Simulation summary

| Formula | Symmetry | System | Theory | Remark | Result |
|---|---|---|---|---|---|
| Y2PtTe | - | (11-20) film, about 12 Å thick (on the ordered crystal's own axes), with Ni for the outermost Pt | DFT (PBEsol) | doubtful: the average over energy may be far from the value at the Fermi level itself, and can even change the other way | density of states within about 0.2 eV of the Fermi energy 0.429 states/eV per atom |
| (100)-oriented orthorhombic Y6In5Ga surface | Cmmm, No. 65 | 7.8 Å thick | vdW-DF3-opt2 | - | density of states within about 0.2 eV of the Fermi energy 1.190 states/eV per atom |
| HoAu2 | I4/mmm | - | WC | doubtful | density of states within about 0.2 eV of the Fermi energy 6.077 states/eV per atom; mean Fermi speed 0.480 10⁵ m/s; near-EF spin polarization -94.65 % |
| BaYZn2Ge2 | - | (11-20) thin film, ≈8-Å-thick layer with the outermost Zn substituted by Hg, indices in the ordered crystal's lattice basis | BEEF-vdW | - | density of states within about 0.2 eV of the Fermi energy 0.650 states/eV per atom |
| (10-11)-oriented hexagonal LaC8 surface | P6/mmm, No. 191 | 6.3 Å thick | r2SCAN meta-GGA | - | density of states within about 0.2 eV of the Fermi energy 0.159 states/eV per atom |
| orthorhombic Ru2Co2NiAl5 | Amm2, No. 38 | - | r2SCAN meta-GGA | - | density of states within about 0.2 eV of the Fermi energy 0.259 states/eV per atom; near-EF spin polarization 9.49 %; largest on-site spin moment 0.434 μ_B |
| rhombohedral LaFe2Si | R-3m, No. 166 | - | r2SCAN meta-GGA | - | density of states within about 0.2 eV of the Fermi energy 0.732 states/eV per atom; mean Fermi speed 3.599 10⁵ m/s; near-EF spin polarization -12.89 %; largest on-site spin moment 2.181 μ_B |
| tetragonal Sn4BiTe5 | I4/m, No. 87 | - | HSE06 hybrid DFT | - | density of states within about 0.2 eV of the Fermi energy 0.399 states/eV per atom |
| CsCo2P2 | I4/mmm | (100) surface, 3.6 Å film | DFT-LDA | - | density of states within about 0.2 eV of the Fermi energy 1.115 states/eV per atom |
| (001)-oriented orthorhombic Mg8AuAl2 surface | Immm, No. 71 | 14.3 Å thick | r2SCAN+rVV10 | doubtful | density of states within about 0.2 eV of the Fermi energy 0.376 states/eV per atom |
| (001)-oriented A15 Mo surface | - | 5.6 Å thick | r2SCAN meta-GGA | - | density of states within about 0.2 eV of the Fermi energy 1.336 states/eV per atom |
| (100)-oriented tetragonal Nb8Ir surface | I4/mmm, No. 139 | 9.7 Å thick | r2SCAN meta-GGA | - | density of states within about 0.2 eV of the Fermi energy 1.056 states/eV per atom |
| (100)-oriented tetragonal ZrPd3 surface | I4/mmm, No. 139 | 5.9 Å thick | DFT (PBEsol) | - | density of states within about 0.2 eV of the Fermi energy 0.736 states/eV per atom |
| B2 VRu | Pm-3m | (110) surface, 12.6 Å film | HSE12s | - | density of states within about 0.2 eV of the Fermi energy 0.912 states/eV per atom |
| (001)-oriented orthorhombic Ti2BN surface | Cmcm, No. 63 | 7.5 Å thick | HISS | - | density of states within about 0.2 eV of the Fermi energy 0.426 states/eV per atom |
| (010)-oriented triclinic Pd5Au4Ag2 surface | P-1, No. 2 | 4.8 Å thick | DFT (PBEsol) | doubtful | density of states within about 0.2 eV of the Fermi energy 0.871 states/eV per atom |
| trigonal RuTlTeO6 | P312, No. 149 | - | mTASK | - | density of states within about 0.2 eV of the Fermi energy 0.212 states/eV per atom; near-EF spin polarization -28.58 %; largest on-site spin moment 1.411 μ_B |
| (110)-oriented cubic NiGe2 surface | Fm-3m, No. 225 | 10.0 Å thick | GAM | - | density of states within about 0.2 eV of the Fermi energy 0.377 states/eV per atom |
| InGe6Te8 | R-3 | sheet, 1 layer | HSE06 hybrid DFT | - | density of states within about 0.2 eV of the Fermi energy 0.457 states/eV per atom |
| MgZrAl | P-62m | (10-10) surface, 20.4 Å film | r2SCAN meta-GGA | - | density of states within about 0.2 eV of the Fermi energy 0.673 states/eV per atom |
| tetragonal PuOCl | P4/nmm, No. 129 | - | MS1 | doubtful | density of states within about 0.2 eV of the Fermi energy 2.116 states/eV per atom; near-EF spin polarization 100 % |
| TiPd7Cu4 | P-3m1 | (10-10) surface, 11.1 Å film | HSE06 hybrid DFT | doubtful: the cell's symmetry or starting geometry may have kept it from a lower structure | density of states within about 0.2 eV of the Fermi energy 0.314 states/eV per atom |
| Ti4VGa3 | I4/mcm | (101) surface, 11.0 Å film | DFT (PBEsol) | - | density of states within about 0.2 eV of the Fermi energy 1.156 states/eV per atom; near-EF spin polarization -2.48 %; largest on-site spin moment 0.617 μ_B |
| (010)-oriented orthorhombic Sc6Cu5Zn surface | Cmmm, No. 65 | 20.5 Å thick | WC | - | density of states within about 0.2 eV of the Fermi energy 0.758 states/eV per atom |